CuCs$_{5}$Sb$_{2}$ (#166) / HSE06 / cell volume per atom 45.5 A^3/atom
Tl$_{3}$Sb$_{2}$AsTe$_{6}$ (#12) / r2SCAN / bulk modulus B 34 GPa